Computed values

r2SCAN+rVV10 predicts that a neutral In atom on Ge's site in clean Ge(111)-2×2 adatom surface (A = 1.66 nm² per surface cell) has a mean length of the In atom's bonds to the host (in an adatom's place) of 2.84 Å, a mean length of the In atom's bonds to the host (in the top atomic layer (a site that bears an adatom)) of 2.71 Å, a ⟨d(In–host)⟩, top layer, threefold site of 2.60 angstrom, an avg. In-host bond length (In in atomic layer 2) of 2.62 angstrom, an average bond distance ⟨r⟩ to the surrounding host atoms for In in the third atomic plane of 2.60 angstrom and an average In–host bond length for In in the sixth atomic layer of 2.56 angstrom.